Computed values

At the DFT-r2SCAN level, boron incorporated on the magnesium sublattice in MgZn7Se8 (space group F-43m) (ordered alloy) shows a Q_Bader(B), q = +1 of 0.79 e.
According to DFT-PBEsol, an ordered alloy with Pt on 1 of 16 Mo sites in Mo (space group Im-3m) (neutral Mo15Pt cell of symmetry Pm-3m, in tension along [100], other stresses relaxed) has a true stress in tension at 11.1% strain of 20.9 GPa, a true stress in tension at 12.5% strain of 20.5 GPa and a true stress in tension at 15% strain of 18.7 GPa.
At the r²SCAN on HSE06 geometries level, a defect pair of sodium incorporated on the zinc sublattice and sodium incorporated on the zinc sublattice in ZnO (charge -1, spin 1/2, about Cs symmetry, nucleus: Na with 4 O at 2.14 to 2.27 Å, part of the defect, 2.27 Å from the atom with the most spin) (remark: the isotropic part lacks core polarization) shows an a_iso(²³Na) of -6.68 MHz and an anisotropic ²³Na hyperfine constant b (A∥ = a + 2b) of 1.33 MHz.
According to r²SCAN-D4//ωB97X-D3(BJ), gaseous Mo(vtms)(CO)4 (name: tetracarbonyl(vinyltrimethylsilane)molybdenum) (remark: not checked against measurements) has an anion vertical electron detachment energy (VEDE) of 2.20 eV.
According to DFT-HSE06, N on O's site next to interstitial H in cubic Y2O3 (space group Ia-3) (charge -1, spin 1/2, about C1 symmetry, nucleus: O with 4 Y at 2.21 to 2.28 Å, 4.42 Å from the atom with the most spin) (remark: this charge is never the stable one) has a p-projected spin magnetization within the atom's PAW sphere of 0.013 electrons.
At the DFT-HSE06 level, selenium incorporated on the oxygen sublattice in monoclinic ZrO2 (space group P2_1/c) (charge +3, spin 1/2, on the O site with 3 Zr at a mean 2.09 Å, about C1 symmetry, nucleus: Zr with 7 O at 2.03 to 2.30 Å and 1 Se at 3.54 Å, 3.54 Å from the atom with the most spin) (remark: this charge is never the stable one) shows a local spin population from Voronoi analysis of 0.004 electrons, a s-projected spin magnetization within the atom's PAW sphere of 0.001 electrons, a p-projected spin magnetization within the atom's PAW sphere of 0.001 electrons and a d-orbital spin population in the atom's PAW sphere of 0.002 electrons.
At the DFT-r2SCAN level, an O atom (bonded to 1 In and 2 Zn; 3.10 Å from the defect) at an O vacancy with one H 3.0 Å away (charge -1; as H on metal; the missing O was bonded to 2 In and 1 Zn; the metals nearest to the vacant site are In at 1.4 Å, In at 2.4 Å, Zn at 2.6 Å, Ga at 3.1 Å and In at 3.7 Å) in amorphous InGaZnO4 of low density (4.75 g/cm³) (remark: such values missed their lab check; a learned potential made the glass; metals trap two of the electrons, and in HSE06 such forms are almost never as stable as charge +1) shows a ¹⁷O C_Q of 4.80 MHz and a quadrupolar asymmetry parameter η_Q of 0.53.
According to DD-r²SCAN + one-dimensional multiphonon theory with HSE06 coupling, Ru on Ge's site in rutile GeO2 (space group P42/mnm) (net spin 2 μB at charge 0 and 1 μB at charge -1) (remark: other routes probably dominate; such values missed their lab check badly, and real capture can be far faster) has an electron capture cross section by direct multiphonon emission at 300 K for the defect in charge state 0 of 2.2e-24 cm².
At the PBEsol ΔSCF on r²SCAN+rVV10 geometries level, an F atom (in F2Si; bonded to Si; one of 2 alike) of the adsorbed product of the step O-H* + O-SiF3* → (O)2SiF2* + HF (earlier: SiF4 binds at O-H and loses F as HF) on amorphous SiO2 with 4.1 OH per nm² (coverage 0.69 per nm²) (remark: its lab check passed, but had no case like this; one small patch, and a learned potential made the glass; the surface is metastable, as it has a lower form; the product may have lower forms) shows a F 1s BE (vs. E_vac of the adsorbate-free surface, one-point calibration to experiment) of 693.22 eV.
At the LAK on r²SCAN geometries level, the F-43m AlSb host with carbon incorporated at 3.12% of the antimony lattice positions (5.4×10²⁰ cm⁻³) (periodic impurity array (q = 0), undoped r2SCAN+rVV10 latt. params., w/o SOC) (remark: the same calculation in HSE06 missed its lab check) shows a theoretical E_g(charged) − E_g(neutral) for the undoped host with as many holes in jellium of 0.014 eV, a conductivity effective mass of the undoped host with an equal hole concentration in jellium of 0.422 m_0 and an unscreened ħω_p (undoped host, same hole concentration in jellium) of 1.32 eV.
According to PBE0-D3(BJ)/SMD//B3LYP-D4, the aqueous cleavage of the Si-C bond of Si(OH)F2-CH2SiH3 (a cluster model of SiC or SiCO) by F⁻ with NH4⁺ (extra explicit H2O: 3, etchant: 1 mol/L, preassociated, mechanism: associative) (remark: this method missed its lab check) has a complexation free energy at 25 °C (reactant complex minus separated reactants) of 10.0 kJ/mol, an activation free energy from the separated reactants to the first transition state (Si–F bond formation) at 25 °C of 24.7 kJ/mol, a G(adduct intermediate) − G(separated reactants) at 25 °C of 9.2 kJ/mol, a free-energy barrier height of TS2 vs. free reactants (Si–O made, Si–C broken, H transferred), 25 °C of 137.3 kJ/mol and a ΔG_PC relative to isolated reactants (T = 25 °C) of -81.2 kJ/mol.
According to harmonic transition-state theory on r²SCAN+rVV10//rev-vdW-DF2, the reaction SiH2I2* → SiHI2* + H* on Si-terminated tetragonal MoSi2(112) precovered with 1.8 C6H6 per nm² (periodic surface cell of 1.65 square nanometres) (remark: the same calculation in rev-vdW-DF2 missed its lab check on clean surfaces' barriers; an adsorbed state may be short-lived) has a log10 of the backward rate constant in site⁻¹ s⁻¹ at 300 °C and unit coverages of 1.5.
At the PBEsol ΔSCF on r²SCAN+rVV10 geometries level, an F atom (bonded to Hf; one of 2 alike) of intact adsorbed HfF4 on clean Co(0001) (coverage 1.19 × 10¹⁴ cm⁻²) (remark: its lab check passed, but had no case like this) shows a F 1s binding energy (referenced to the Fermi level, calibrated to one measured line) of 684.51 eV.
According to DFT (LDA), Y-V co-doped Pbcn HfO2 (3.12 cat.% Y, 3.12 cat.% V) (unstressed, disorder represented by a single Hf30YVO64 quasirandom cell) (remark: not checked against measurements) has a shortest edge length of the pseudo-cubic unit cell of 4.886 Å, a middle pseudocubic lattice parameter of 5.135 Å and a max(a_pc, b_pc, c_pc) of 5.632 Å.
At the DFT-HSE06 level, a defect pair of calcium incorporated on the hafnium sublattice and sulfur incorporated on the oxygen sublattice in monoclinic HfO2 (lowest formation energy configuration for each q) (remark: its two charges lie on unlike sites or axes; not checked against measurements) shows a CTL (+2/0) referenced to the valence band edge, cell volume changed hydrostatically by -1.5% of 1.961 eV, a CTL (+2/0) referenced to the valence band edge, cell volume changed hydrostatically by +1.5% of 1.955 eV, a (+2/0) charge transition level above the VBM at -2% biaxial strain in the (001) plane of 1.967 eV, a (+2/0) charge transition level above the VBM at +2% biaxial strain in the (001) plane of 1.970 eV, a thermodynamic transition level ε(+2/0) relative to the valence band maximum, uniaxial stress along [100] giving -1% strain of 1.997 eV and a thermodynamic transition level ε(+2/0) relative to the valence band maximum, uniaxial stress along [100] giving +1% strain of 1.901 eV.
According to rev-vdW-DF2, the elementary step Rh(CH2CHCH2)(CO)2* → Rh(CH2CHCH)(CO)2* + H* on CO-covered Rh(211) with 7.5 preadsorbed CO per nm² (periodic surface cell of 1.07 square nanometres) (remark: this method missed its lab check on clean surfaces' barriers; the barrier may be too high, as the path starts above the reactants' lowest state; the layer rearranges into a higher form than its reference, and a lower one may exist) has an apparent activation barrier, referenced to the gas-phase reactant of -1.84 eV.